| Compound | Symmetry | System | Functional | Remark | Result |
|---|---|---|---|---|---|
| the reaction Si2Cl6* → SiCl2SiCl3* + Cl* on Ni/Si-terminated NiSi(010) (axes b < a < c) | - | - | RPBE//rev-vdW-DF2 | not checked against measurements | reaction energy E<sub>rxn</sub>, non-interacting separate adsorbates -0.75 eV |
| aqueous conversion of [TiCl(OH)(H2O)4]⁺ (octahedral, doublet) to [TiCl(OH)(H2O)3]⁺ (trigonal bipyramidal, doublet) | - | reaction balanced with liquid water | PBE0-D3(BJ)/SMD//B3LYP-D4 with no outer waters | not checked against measurements | standard Gibbs energy difference (products − reactants) at 25 °C 16.3 kJ mol⁻¹ |
| the reaction Rh(CH2CHCH2)3* → Rh(CH2CHCH2)2(CH2CHCH)* + H* on Rh(111) precovered with 3.8 NH per nm² | - | 1.57 nm² cell | rev-vdW-DF2 | - | ΔE<sub>ZPE</sub>‡ for the forward reaction -0.11 eV |
| zinc-blende AlP | F-43m | Ta on Al's site, charge +2 | r²SCAN + T-matrix | not checked against measurements; the defect's scattering is probably a little low; a charged defect's resonance can depend on the cell's size | lowest phonon resonance frequency (sharp or broad resonance) in the scattering phase shifts 2.3 THz |
| α-quartz SiO<sub>2</sub> | - | F<sub>O</sub>–S<sub>O</sub> pair, charge 0, spin 1/2, about C1 symmetry, nucleus: O with 2 Si at 1.60 to 1.61 Å, 2.97 Å from the atom with the most spin | HSE06 hybrid DFT | this charge is never the stable one | Fermi contact hyperfine coupling a<sub>iso</sub> of ¹⁷O -54.6 MHz; axial component of the ¹⁷O hyperfine tensor, (A∥ − A<sub>iso</sub>)/2 -6.91 MHz; ¹⁷O NQCC -5.75 MHz; asymmetry parameter of the electric-field-gradient (EFG) tensor 0.03; spin-up minus spin-down electron count in the atom's Voronoi cell 0.081 electrons; s contribution to the site's PAW-sphere spin magnetisation 0.006 electrons |
| Mo–O bond cleavage in MoO<sub>2</sub>(OH)-OMoO<sub>2</sub>OH (a cluster model of MoO<sub>3</sub>) by H<sub>2</sub>SO<sub>4</sub> in aqueous solution | - | explicit solvation by 3 extra waters, 1 molar etchant in preassociated form, bond from metal to entering group formed first | ωB97M-V/C-PCM//B3LYP-D4 | this method missed its lab check; the metal has fewer neighbors than in many solids, so may react far more easily than its film; the metal may hold too few waters; ωB97M-V's barriers on metals are below measured ones; forms with a further bridge, which can be much lower, were left out | ΔG‡ at 25 °C (maximum rise in G from the reactants or any prior minimum) 50.6 kJ mol⁻¹; log10 of the Eyring rate constant per bond (s⁻¹) at 25 °C and 1 M preassociated etchant 3.9 |
| GaAs:Hf (F-43m, [Hf] = 1.4×10²¹ cm⁻³, 6.25% of the Ga sublattice) | - | neutral dopants in a periodic supercell, undoped r2SCAN lattice parameters, without SOC | LAK on r²SCAN geometries | not checked against measurements | magnetic moment per impurity atom 1 μB; magnetic moment of the hafnium atom 0.46 μB; local magnetic moment on the neighbors of Hf -0.05 μB |
| a single Pt adatom on Ir(111) under 1.5% of biaxial tension | - | - | r²SCAN+rVV10 | this method missed its lab check on metal adatoms; the program warned about an electronic state | adsorption energy relative to the free atom (negative = bound) -5.205 eV |
| α-Al<sub>2</sub>O<sub>3</sub> | R-3c, rhombohedral | Mg<sub>Al</sub>–Zn<sub>Al</sub> pair, charge 0, spin 1, about C1 symmetry, nucleus: Mg with 6 O at 1.93 to 2.07 Å, part of the defect, 1.99 Å from the atom with the most spin | DD-PBE0 on HSE06 geometries | - | C<sub>Q</sub>(²⁵Mg) -4.82 MHz; spin-up minus spin-down electron count in the atom's Voronoi cell -0.004 electrons |
| adsorbate-free InSb(110) | - | reaction GaCl3(g) → GaCl2* + Cl* (dissociative adsorption; GaCl2 goes to the Sb atom and Cl to the In atom) at two bonded surface atoms (bare In and bare Sb), cell cross-section 1.80 nm² parallel to the surface | ωB97M-V//r²SCAN+rVV10 | not checked against measurements | adsorption energy before reaction, E(adsorbed) − E(separated) -2.06 eV; reaction energy with the separated reactants as the zero of energy, to the product -1.69 eV |
| V_O–F complex near the m-HfO<sub>2</sub>(001)/a-SiO<sub>2</sub> interface | - | 0.5 Å inside the m-HfO<sub>2</sub> layer, measured from interface 2 | r2SCAN meta-GGA | one site in one model; a metastable level in HSE06; includes a wider rearrangement of the stack; the same calculation in HSE06 missed its lab check | (0/-1) charge transition level above the VBM of monoclinic HfO<sub>2</sub> 3.05 eV |
| intermediate of the gas-phase protolysis Ti(N(CH3)2)2Cl2 + N2H4 → Ti(N(CH3)2)2(NH2NH)Cl + HCl | - | on the singlet surface, old H-N bond retained and new Ti-N bond formed, other reacting bonds absent | r²SCAN-D4//ωB97X-D3(BJ) | not checked against measurements | enthalpy change from the free reactants at 298 K -11.3 kJ mol⁻¹ |
| polar o-HfO<sub>2</sub> with 18.8% of the cations replaced by Pr and 4.69% of the O sites left vacant as compensation | - | σ = 0, single SQS configuration, Hf<sub>26</sub>Pr<sub>6</sub>O<sub>61</sub> | r²SCAN+rVV10 | not checked against measurements; the polar phase is strongly distorted | unit-cell edge length a 5.273 Å; lattice constant b 5.124 Å; cell parameter c 5.170 Å |
| a-InGaZnO<sub>4</sub> model prepared by cooling at 270 K/ps | - | In atom (neighbours O at 2.09, 2.13, 2.17, 2.32 and 2.44 Å; H at 1.79 Å; nearest metal Ga at 2.98 Å; 1.79 Å from the defect) at an O vacancy holding one H (charge 0; as H on metal; the missing O was bonded to 2 In and 1 Ga; nearest metals Ga at 1.9 Å, In at 2.3 Å, Zn at 2.7 Å, In at 2.7 Å and In at 3.6 Å) | HSE06 on r²SCAN geometries | not checked against measurements; a learned potential made the glass; it may ionize in a larger cell; this method's Ga and In couplings were 30 to 70% too small in two measured radicals; the isotropic part lacks core polarization; this form is never the stable one in HSE06 | isotropic ¹¹⁵In HFCC 51.5 MHz; ¹¹⁵In hyperfine coupling tensor principal component (smallest in magnitude) 45.2 MHz; ¹¹⁵In hyperfine coupling tensor principal component (intermediate in magnitude) 46.1 MHz; ¹¹⁵In hyperfine coupling tensor principal component (largest in magnitude) 63.3 MHz |
| oxidation of the Si–H bond in the SiGe cluster model SiH(GeH<sub>3</sub>)(OH)–H by H<sub>2</sub>O<sub>2</sub> in aqueous solution | - | 1 M etchant, 3 extra explicit solvent waters, competing path to the lowest found, oxidation in multiple steps | LC-ωPBE-D3(BJ)/SMD//B3LYP-D4 | this method missed its lab check | ΔG‡ at 25 °C (maximum rise in G from the reactants or any prior minimum) 151.7 kJ mol⁻¹ |
| Pd_Si in IrSi(011) (Si-terminated, top-plane site) | - | b < a < c setting | rev-vdW-DF2 | - | Pd height above the topmost atoms of the clean surface 0.46 Å; off-centre displacement of the palladium atom 0.50 Å; r(Pd–nearest Si) 2.59 Å; r(Pd–nearest Ir) 2.64 Å; QTAIM charge of Pd -0.08 e; largest shift in a host atom's position 0.28 Å |
| Si(100)-(2×1), with one Cl on each dimer atom | - | one impact of a neutral 25 eV He atom, incident along the normal, aimed at a point 0.1 Å from the highest Si atom, on a line that passes 0.75 Å from Cl 1.9 Å above the top and 0.10 Å from Si at the top, slab at 0 K, depths below the host's highest atom, negative above it | r²SCAN molecular dynamics | one trajectory, not a mean | projectile depth in the 61.6 fs snapshot -3.35 Å |
| amorphous In-Zn oxide (In:Zn = 1:2) | - | Zn atom (with a share of the trapped electrons; neighbours O at 2.00, 2.08 and 2.24 Å; nearest metal Zn at 2.44 Å; 1.53 Å from the defect) at an O vacancy (charge 0; the missing O was bonded to 3 Zn; nearest metals Zn at 1.5 Å, Zn at 1.7 Å, Zn at 1.7 Å, Zn at 2.9 Å and Zn at 3.2 Å) | r2SCAN meta-GGA | a learned potential made the glass | n<sub>s</sub>(defect) − n<sub>s</sub>(no defect) within the same atom's sphere 0.06 |
| Al(CH3)3 adsorbed on Al-terminated θ-CuAl2(001) precovered with 3.8 (Cp) per nm² | - | 1.83 nm² cell | RPBE//rev-vdW-DF2 | the same calculation in rev-vdW-DF2 missed its lab check on clean surfaces; the surface itself rearranges; the search may have missed a lower arrangement of the layer | adsorption energy E<sub>ads</sub> (negative = bound) 0.01 eV |
| interstitial H near the interface of GeO2 on Ge(110) | - | 4.8 Å into the amorphous GeO2 from interface 2, bonded to 1 O at charge +1, bonded to 1 O at charge -1 | HISS | one site in one model; shallow levels aren't counted; its depth differs with its charge | charge state of lowest formation energy over the whole Ge band gap 1 e |
| 4H-SiC | P63mc | interstitial Rh, 4H polytype, charge 0, spin 1/2, about C1 symmetry, nucleus: Si with 4 C at 1.78 to 1.89 Å, 5.3 Å from the atom with the most spin | r²SCAN on HSE06 geometries | - | spin-up minus spin-down electron count in the atom's Voronoi cell 0.011 electrons |
| GeO<sub>2</sub> glass | - | reaction Ge-O + NH3 → Ge-NH2 + H-O of one molecule with one Ge-O bond, for the bond with the lowest-energy transition state found | rev-vdW-DF2 on r²SCAN+rVV10 geometries | barely checked against measurements; a learned potential made the glass; probably about 0.2 eV too low, to judge by coupled cluster on molecules; not counting bonds whose product is barely a minimum | reaction barrier measured from the molecule's most stable state beside the bond 0.51 eV |
| Zr on Mo's site beside O on S's site in free-standing monolayer 2H-MoS2 | - | - | HSE06 hybrid DFT | - | charge state with the lowest formation energy at midgap E<sub>F</sub> -1 e; most positive stable charge state 0.00 e; most negative stable charge state -2 e |
| the aqueous cleavage of the Si-O bond of Si(OH)3-OH by acid hydrolysis with H3O⁺ | - | no further explicit waters, etchant at 1 mol/L, associative path | r²SCAN-D4/SMD//B3LYP-D4 | this method missed its lab check; the change with temperature is unreliable; with so few waters the barrier may be far off | log10 of the reaction rate per bond in 1/s from the Eyring equation at 80 °C with 1 M etchant 5.3; log10 of the reaction rate per bond in 1/s from the Eyring equation at 160 °C with 1 M etchant 5.8 |